Simulation summary

RbKCdTe2 (rubidium potassium cadmium telluride) [#119]
functional: mBEEF
harmonic average of the effective mass of holes over crystal directions: 0.763 m0

BaIr2Cu [R3m], -3.6% biaxial strain in the (0001) plane, other dimensions held
functional: HSE12s+SOC
calculated band gap E_g: 0.0 eV